ruthenium iridium tantalum selenide RuIrTaSe₆ (Pmn2₁, no. 31) | r2SCAN+rVV10 | mean atomic volume 21 Å³ per atom